First-principles data

At the GGA-PBEsol level, ScAlO3 (space group I4/mcm) shows an electron effective mass of 1.19 mₑ.

According to r²SCAN, Ta8CN7 (space group Pm) (+3% uniaxial strain along [100]) has a N(E) within ~0.4 eV of EF of 0.244 states/eV per atom, an E_strained − E_unstrained of 9.678 meV per atom and a uniaxial stress (tension positive) of 7.942 GPa.